{"formula": "Cu2ZrTe3", "sg": "C2/m", "case": "P substituting for Te (next to 2 Cu and 2 Zr), 1 in 12", "xc": "N12", "remark": "doubtful: it includes the strain energy of another functional's geometry", "substitution energy [eV]": 0.6}
{"formula": "BiAuSr2", "sg": "Fm-3m, cubic", "case": "(110) face, 11.1 Å thick film", "xc": "GGA-PBEsol", "electron affinity [eV]": 3.0}
{"formula": "ScBi3Sb2Te9", "sg": "P3m1", "xc": "r2SCAN+D3(BJ)", "calculated widest gap near the Fermi level [eV]": 0.561, "calculated gap between filled and empty levels [eV]": 0.561}
{"formula": "cubic inverse perovskite SnBa3N", "case": "neutral N vacancy (V_{N}), supercell size: 40 atoms, reference: pure elements", "xc": "GGA-PBEsol", "defect formation energy [eV]": -1.0}
{"formula": "ordered Mg0.5Zn0.25Hg0.25F", "sg": "P2/m, monoclinic", "xc": "r²SCAN", "remark": "doubtful", "mean distance from Hg to its 12 nearest neighbours [Å]": 3.337, "mean distance from Zn to its 12 nearest neighbours [Å]": 3.336}
{"formula": "Mo2TaTi", "sg": "P4mm, tetragonal", "case": "neutral interstitial H (H_{i}), supercell of 32 atoms", "xc": "r2SCAN+D3(BJ)", "density of states within about 0.4 eV of the Fermi level [states/eV per atom]": 0.910}
{"formula": "Y6As3TeS2", "sg": "C2/m, monoclinic", "case": "neutral Y vacancy (V_{Y}) (next to 3 As, 1 S and 2 Te), supercell size: 36 atoms, reference: pure elements", "xc": "MS-PBEl", "remark": "doubtful: it includes the strain energy of another functional's geometry", "defect formation energy [eV]": 2.1}
{"formula": "LaPt2B2C (lanthanum platinum borocarbide)", "sg": "I4/mmm, tetragonal", "case": "(100) face, 7.7 Å thick film", "xc": "r²SCAN", "work function [eV]": 4.0}
{"formula": "MnIr2Te6", "sg": "C2/m, monoclinic", "case": "(010) face, 7.9 Å thick film", "xc": "r²SCAN", "net moment [μB/atom]": 0.4}
{"formula": "CdCaRb2F6", "sg": "Fm-3m, cubic", "case": "substitutional Hg on the Cd site (Hg_{Cd}), 1/4 substitution", "xc": "HSE", "remark": "doubtful: it includes the strain energy of another functional's geometry", "substitution energy [eV]": 2.6}
{"formula": "Al2AsSb", "sg": "Pmc21", "xc": "HLE16", "calculated band gap [eV]": 1.4}
{"formula": "Au2Sr3", "sg": "R-3, rhombohedral", "case": "substitutional In on the Au site (In_{Au}), 1/12 substitution", "xc": "GGA-PBEsol", "substitution energy [eV]": 1.0}
{"formula": "AlAu4", "sg": "I4/m, tetragonal", "case": "neutral Al-on-Au antisite (Al_{Au}), 25-atom host supercell, Au-rich regime", "xc": "GGA-PBEsol", "defect formation energy [eV]": 0.6}
{"formula": "Al2Ru3Ti", "sg": "Cmmm, orthorhombic", "case": "(010) face, 12.7 Å thick film", "xc": "DFT-LDA", "density of states within about 0.2 eV of the Fermi level [states/eV per atom]": 0.805}
{"formula": "K2NiF4-type ZrBa2O4", "case": "substitutional Ca on the Zr site (Ca_{Zr}), 1/5 substitution", "xc": "PBEsol+SOC", "net spin moment of the cell [μB]": 1.982, "largest spin moment on one atom [μB]": 0.269, "largest orbital moment on one atom, in size [μB]": 0.005}
{"formula": "AlAg", "case": "(100) thin film, parent-cubic {110} orientation, thickness of about 9 Å, with replacement of the outermost aluminum by tin", "xc": "vdW-DF2", "work function [eV]": 4.5}
{"formula": "NiPdFeMn", "sg": "P3m1, trigonal", "xc": "WC", "remark": "doubtful: it includes the strain energy of another functional's geometry", "energy of formation [eV/atom]": 0.1}
{"formula": "Y3Zn2Al7", "sg": "C2/m", "case": "Ti substituting for Y (16-fold site), 1 in 9", "xc": "r2SCAN+SOC", "density of states within about 0.4 eV of the Fermi level [states/eV per atom]": 0.379}
{"formula": "BiSnIn", "sg": "I4mm, tetragonal", "case": "(100) face, 3.6 Å thick film", "xc": "HSEsol", "remark": "doubtful: it includes the strain energy of another functional's geometry", "surface energy [J/m2]": 0.4}
{"formula": "K₂Na₂ThO₄", "sg": "C2/m, No. 12", "case": "substitutional rubidium on the potassium site, 1 in 6", "xc": "GGA-PBEsol", "substitution energy [eV]": 0.1}
{"formula": "GaVO2", "sg": "R-3m, rhombohedral", "case": "(11-20) face, 4.1 Å thick film", "xc": "r²SCAN", "density of states within about 0.2 eV of the Fermi level [states/eV per atom]": 0.426}
{"formula": "Pt2CuZn", "sg": "P4/mmm", "case": "Pd substituting for Cu, 1 in 8", "xc": "MACE-MPA-0 (machine-learned potential)", "substitution energy [eV]": 0.3}
{"formula": "B2CV6", "sg": "R-3, rhombohedral", "xc": "WC", "calculated band gap [eV]": 0.0}
{"formula": "YPdAs", "sg": "Pnma", "case": "(100) surface, 10.4 Å film", "xc": "HISS+SOC", "electron affinity [eV]": 2.3}